TiMo2 (space group Fmmm), +0.5% biaxial strain in the (010) plane / MACE-MPA-0 (machine-learned potential) / strain energy per atom 0.783 meV per atom / average in-plane normal stress (+ tensile, − compressive) 1.563 GPa
In5P2As2Sb (space group I-4m2) / PBEsol / volume 28.2 Å3/atom